DFT results

r2SCAN+rVV10//rev-vdW-DF2 run on adlayer of NbCp on Si-terminated NbSi2(10-12), lateral cell area: 1.53 nm² (remark: not checked against measurements; the surface itself rearranges; may be too high, as it was run without spin; may be far too high, as forms that rebuild the surface were set aside) finished: mean reaction energy per adsorbate for forming the adlayer from Nb(s), CH4(g) and H2(g), at 3.3 nm⁻² = 4.34 eV, mean reaction energy per adsorbate for forming the adlayer from Nb(s), CH4(g) and H2(g), at 3.9 nm⁻² = 4.60 eV
r2SCAN+rVV10//rev-vdW-DF2 run on adlayer of CuCp on Al-terminated θ-CuAl2(001), lateral cell area: 1.46 nm² (remark: not checked against measurements) finished: mean reaction energy per adsorbate for forming the adlayer from Cu(s), CH4(g) and H2(g), at 0.7 nm⁻² = 6.17 eV, mean reaction energy per adsorbate for forming the adlayer from Cu(s), CH4(g) and H2(g), at 1.4 nm⁻² = 6.15 eV, mean reaction energy per adsorbate for forming the adlayer from Cu(s), CH4(g) and H2(g), at 2.1 nm⁻² = 6.12 eV, mean reaction energy per adsorbate for forming the adlayer from Cu(s), CH4(g) and H2(g), at 2.7 nm⁻² = 6.11 eV, mean reaction energy per adsorbate for forming the adlayer from Cu(s), CH4(g) and H2(g), at 3.4 nm⁻² = 6.18 eV, mean reaction energy per adsorbate for forming the adlayer from Cu(s), CH4(g) and H2(g), at 4.1 nm⁻² = 6.27 eV
rev-vdW-DF2 run on an adlayer of (CH3)3CN on Mo(111), 1.2 nm² cell (remark: not checked against measurements; a forced packing, past saturation) finished: adlayer energy of formation normalized per adsorbate, 5.0 adsorbates per nm², reference gases CH4, NH3 and H2 = 2.78 eV
optB88-vdW//rev-vdW-DF2 run on C5H5 adsorbed on Ir(211), lateral cell area: 1.82 nm² (remark: not checked against measurements) finished: average formation energy per adsorbate with respect to CH4 and H2 gases, 0.5 adsorbates/nm² = 3.27 eV, average formation energy per adsorbate with respect to CH4 and H2 gases, 1.1 adsorbates/nm² = 3.30 eV, average formation energy per adsorbate with respect to CH4 and H2 gases, 1.6 adsorbates/nm² = 3.44 eV, average formation energy per adsorbate with respect to CH4 and H2 gases, 2.2 adsorbates/nm² = 3.52 eV, average formation energy per adsorbate with respect to CH4 and H2 gases, 2.7 adsorbates/nm² = 3.82 eV, average formation energy per adsorbate with respect to CH4 and H2 gases, 3.3 adsorbates/nm² = 4.15 eV
rev-vdW-DF2 run on fluorine adatom layer on the NiAl(110) surface exposing both aluminum and nickel, lateral cell area: 0.94 nm² (remark: not checked against measurements) finished: integral formation energy per adsorbate at 1.1 nm⁻², referred to gaseous F2 = -3.71 eV
RPBE//rev-vdW-DF2 run on Hf/N-terminated HfN(100) with an adlayer of N atoms, lateral cell area: 1.03 nm² (remark: not checked against measurements; the program warned about an electronic state) finished: integral formation energy per adsorbate at 1.0 nm⁻², referred to gaseous N2 = 0.61 eV
optB88-vdW//rev-vdW-DF2 run on OH-covered Si-terminated tetragonal MoSi2(112), lateral cell area: 1.24 nm² (remark: not checked against measurements) finished: average formation energy per adsorbate with respect to H2O and H2 gases, 0.8 adsorbates/nm² = -1.40 eV, average formation energy per adsorbate with respect to H2O and H2 gases, 3.2 adsorbates/nm² = -1.35 eV, average formation energy per adsorbate with respect to H2O and H2 gases, 4.8 adsorbates/nm² = -1.32 eV
r2SCAN+rVV10//rev-vdW-DF2 run on adsorbed C atoms on γ-TiAl(110) with Al termination, lateral cell area: 1.37 nm² (remark: not checked against measurements; a forced packing, past saturation; the slab's lower magnetic state isn't used) finished: average formation energy per adsorbate with respect to CH4 and H2 gases, 12.4 adsorbates/nm² = 2.18 eV